First-principles data

When an O atom (bonded to 3 In; 3.28 Å from the defect) at an O vacancy holding one H (charge -1; as H on metal; the missing O was bonded to 2 In and 1 Ga; nearest metals Ga at 1.7 Å, In at 2.6 Å, Ga at 3.2 Å, Zn at 3.3 Å and In at 3.5 Å) in amorphous InGaZnO4 of low density (4.75 g/cm³) is calculated with HSE06 on r2SCAN geometries (remark: such values missed their lab check; a learned potential made the glass; it may ionize in a larger cell; metals trap two of the electrons, and in HSE06 such forms are almost never as stable as charge +1), the ¹⁷O quadrupole coupling constant (C_Q) is 4.43 MHz.
We ran HSE06 on r2SCAN geometries on an O atom (bonded to 1 In and 3 Zn; 3.00 Å from the defect) at interstitial H (charge -1; as H on metal; nearest metals In at 1.8 Å, Zn at 1.8 Å, Ga at 2.8 Å, In at 2.9 Å and Zn at 3.0 Å) in amorphous In-Ga-Zn-O (In:Ga:Zn = 4:2:3) (remark: such values missed their lab check; a learned potential made the glass; usually not the lowest form at this charge) and found that its ¹⁷O quadrupole coupling constant (C_Q) is -2.30 MHz.